Computed values

## Hf₂ZnIn (P4/mmm)
DFT-PBEsol results
remark: without LO-TO splitting
ω_max(Γ): 190 1/cm

## rutile vanadium(IV) oxide (101), film thickness 4.8 Å
PBEsol+DMFT results
maximum PM-phase persistent d-shell moment: 0.604 μB
largest instantaneous d-electron local moment: 1.596 μB
quasi-particle mass in units of the bare band mass: 1.830

## germanium disulphide (P4₂/nmc), cobalt substituting for germanium (Co_Ge), 1 in every 8 substituted
r²SCAN+D3(BJ) results
cell parameter a: 3.461 Å
lattice parameter c: 10.93 Å
average bond length at the dopant site (4 nearest neighbors): 2.161 Å
per-atom volume change ΔV/V_0: -1.121 %

## Rb₂SrSn₂Se₄ (100) (C2/m), film thickness 7.9 Å
TM results
remark: doubtful: it includes the strain energy of another functional's geometry
surface energy γ: 0.24 J/m2

## Nb₃Rh₇ (100) (C2/m), film thickness 20.6 Å
OFR2 results
electronic density of states near the Fermi level (within about 0.2 eV): 0.714 states/eV per atom

## CoNi7 (P-6m2)
DFT-PBEsol results
cell parameter a: 4.902 Å
lattice parameter c: 4.005 Å

## La₃BiSe₂ (101̄0) (P3̄m1), film thickness 7.6 Å
DFT-PBEsol results
calculated band gap: 0.00 eV

## Ni₁₂AlAs₃ (P4/mmm)
DFT (LDA) results
remark: doubtful: it includes the strain energy of another functional's geometry
formation energy per atom: -0.30 eV atom⁻¹

## Ir8Ni (I4/mmm), (100) surface, 8.1 Å film
LDA (VWN) results
remark: doubtful: it includes the strain energy of another functional's geometry
surface energy γ: 3.50 J/m2

## Ba4LaO5 (I4), (100) surface, 17.1 Å film
hybrid DFT (HSE06) results
calculated band gap: 0.00 eV

## Co₄Ag₅Cu₃ (P3m1)
DFT (r2SCAN) results
cell parameter a: 2.705 Å
lattice parameter c: 26.27 Å

## Pb₃Sn₃SeTe₅ (110) (P2/m), film thickness 11.6 Å
DFT (r2SCAN) results
mean nearest-neighbor separation: 2.983 Å
z_max − z_min of the slab's atomic positions: 10.54 Å
shortest interatomic distance: 2.749 Å